Ba3Ta2O8 [R-3m], Zr substituting for Ta, 1 in 4; r²SCAN+D3(BJ); total magnetization of the cell: 1 Bohr magnetons; largest single-site spin moment (m_max): 0.228 Bohr magnetons
Ti₄Co₇Ge₆ [Im-3m, no. 229], As_Co center (6-fold site), 1 in 14; LDA (remark: doubtful); total magnetization of the cell: 0.029 Bohr magnetons